{"formula": "GeS", "sg": "F-43m", "xc": "HSE06", "remark": "doubtful: it includes the strain energy of another functional's geometry", "total energy with respect to the NaCl-type structure [meV atom⁻¹]": 294.4}
{"formula": "GeTe", "sg": "P63/mmc", "xc": "WC", "remark": "doubtful: it includes the strain energy of another functional's geometry", "total energy with respect to the NaCl-type structure [meV atom⁻¹]": 58.29}
{"formula": "h-MgO", "sg": "P63/mmc", "xc": "WC", "remark": "doubtful: it includes the strain energy of another functional's geometry", "total energy with respect to the NaCl-type structure [meV atom⁻¹]": 79.19}
{"formula": "rock salt AgCl", "sg": "Fm-3m", "case": "started as P21/m", "xc": "r2SCAN", "remark": "doubtful: it includes the strain energy of another functional's geometry", "total energy with respect to the NaCl-type structure [meV atom⁻¹]": 0.16}
{"formula": "AsTe", "sg": "P6_3/mmc", "case": "started as NiAs type", "xc": "PET-OMAD-S (machine-learned potential)", "total energy with respect to the NaCl-type structure [meV atom⁻¹]": 119.2}
{"formula": "NbN", "sg": "P63mc", "xc": "revPBE", "remark": "doubtful: it includes the strain energy of another functional's geometry", "total energy with respect to the NaCl-type structure [meV atom⁻¹]": 191.9}
{"formula": "clausthalite (PbSe)", "case": "started as Pnma", "xc": "revPBE", "remark": "doubtful: it includes the strain energy of another functional's geometry", "total energy with respect to the NaCl-type structure [meV atom⁻¹]": 2.48}
{"formula": "orthorhombic GeSe", "xc": "PET-OMAD-S (machine-learned potential)", "remark": "doubtful: it includes the strain energy of another functional's geometry", "total energy with respect to the NaCl-type structure [meV atom⁻¹]": 9.67}
{"formula": "B2 LiCl", "xc": "SCAN", "total energy with respect to the NaCl-type structure [meV atom⁻¹]": 296.6}